Calculated properties

trigonal Al2Ga3Y [P-3m1], (11-20) surface plane, 4.5 Å thick | r2SCAN meta-GGA | average distance from each atom to its closest neighbor: 2.670 Å | separation of the film's two opposite outermost atomic planes: 2.510 Å | minimum nearest-neighbour distance: 2.559 Å
orthorhombic Pt2Mo [Immm], (001) surface plane, 8.3 Å thick | r2SCAN meta-GGA | average distance from each atom to its closest neighbor: 2.704 Å | separation of the film's two opposite outermost atomic planes: 6.748 Å | minimum nearest-neighbour distance: 2.681 Å
rhombohedral Mo4Ti [R-3m], (0001) surface plane, 9.1 Å thick | r2SCAN meta-GGA | average distance from each atom to its closest neighbor: 2.566 Å | separation of the film's two opposite outermost atomic planes: 7.601 Å | minimum nearest-neighbour distance: 2.450 Å
tetragonal SnInAu4Sb2 [I4/mmm], (100) surface plane, 11.3 Å thick | r2SCAN meta-GGA | average distance from each atom to its closest neighbor: 2.774 Å | separation of the film's two opposite outermost atomic planes: 9.078 Å | minimum nearest-neighbour distance: 2.722 Å
orthorhombic NiV5 [Cmmm], (010) surface plane, 6.0 Å thick | r2SCAN meta-GGA | average distance from each atom to its closest neighbor: 2.459 Å | separation of the film's two opposite outermost atomic planes: 3.921 Å | minimum nearest-neighbour distance: 2.457 Å
tetragonal AgHfGe2 [P4/nmm], (100) surface plane, 3.8 Å thick | r2SCAN meta-GGA | average distance from each atom to its closest neighbor: 2.593 Å | separation of the film's two opposite outermost atomic planes: 2.781 Å | minimum nearest-neighbour distance: 2.537 Å
Cu2InAlSe4 [I-42m], (100) surface, 5.7 Å film | DFT (PBEsol) | average distance from each atom to its closest neighbor: 2.376 Å | separation of the film's two opposite outermost atomic planes: 5.412 Å | minimum nearest-neighbour distance: 2.277 Å
CoFe3Ta2, (10-10)-oriented slab, ~12 Å thick, indexed on the ordered crystal's axes, outermost Fe replaced by Ru | DFT (PBEsol) | average distance from each atom to its closest neighbor: 2.446 Å | thickness d from the bottommost to the topmost atom: 11.15 Å | first-neighbor distance from a substitutional site to the film's host atoms: 2.437 Å
Hf2Nb3C2N3 [C2/m], (100) surface, 18.4 Å film | r2SCAN meta-GGA | average distance from each atom to its closest neighbor: 2.141 Å | separation of the film's two opposite outermost atomic planes: 17.20 Å | minimum nearest-neighbour distance: 1.957 Å
4H-Ag [P63/mmc], (11-20) surface plane, 5.7 Å thick | r2SCAN meta-GGA | average distance from each atom to its closest neighbor: 2.814 Å | separation of the film's two opposite outermost atomic planes: 4.115 Å | minimum nearest-neighbour distance: 2.806 Å
orthorhombic Sn4RhLa2 [Amm2], (110) surface plane, 8.1 Å thick | r2SCAN meta-GGA | average distance from each atom to its closest neighbor: 2.820 Å | separation of the film's two opposite outermost atomic planes: 6.735 Å | minimum nearest-neighbour distance: 2.546 Å
GaMn3, (10-10)-oriented slab, about 9 Å thick, with zinc in place of the outermost gallium | DFT (PBEsol) (remark: doubtful) | average distance from each atom to its closest neighbor: 2.428 Å | thickness d from the bottommost to the topmost atom: 7.693 Å | first-neighbor distance from a substitutional site to the film's host atoms: 2.542 Å